Simulation summary

1. Bi1 Rh1 S2 [R-3m, No. 166]: r²SCAN volume 21.8 Å³ per atom
2. Tl8NpSe6 [R-3]: r2SCAN+rVV10 volume 31.5 Å³ per atom
3. O6 Sr2 Tc1 Zr1 [P4/mmm, No. 123]: r²SCAN volume 13.4 Å³ per atom
4. Ga2 Mg1 Sr8 [C2/m, No. 12]: r²SCAN volume 42.8 Å³ per atom